Simulation summary

When 4H-barium manganite is calculated with r2SCAN+U, the crystallographic density Dx is 6.26 g/cm³ and the E_hull (compound itself excluded from the hull) is 11 meV per atom. In the lab, BaMnO3 (β, hexagonal, P63/mmc) shows a density of 6.11 g/cm³ (X-ray density).

When Tm3SiN (#74) is calculated with r2SCAN, the crystallographic density Dx is 9.40 g/cm³ and the electronic DOS g(EF) is 0.664 per eV per atom.

When CaSi(BO3)2 (#72) is calculated with PBE, the crystallographic density Dx is 2.62 g/cm³, the E_hull (compound itself excluded from the hull) is 83 meV per atom and the E_coh per atom is 6.43 eV/atom.

When U2CAs (#166) is calculated with r2SCAN, the crystallographic density Dx is 11.56 g/cm³, the E_hull (compound itself excluded from the hull) is 115 meV per atom, the E_coh per atom is 5.97 eV/atom and the electronic DOS g(EF) is 0.47 per eV per atom.